B hopping along Si⁰-Si³⁺-O at a Si(110)/SiO2 interface, model A (entry 34: Si-Si 2.42 Å, Si-O-Si 143°) at -1.2% strain by hybrid DFT (HSE06) -> formation energy with the atom's chemical potential taken in crystalline Si 1.56 eV, total-energy change for the migration step 0.990 eV, activation barrier E_a for the diffusion jump 1.88 eV
Si hopping along Si⁰-Si²⁺-O at a Si(001)/SiO2 interface, model A (entry 20: Si-Si 2.36 Å, Si-O-Si 139°) by PET-MAD (a learned potential) -> formation energy with the atom's chemical potential taken in crystalline Si 3.75 eV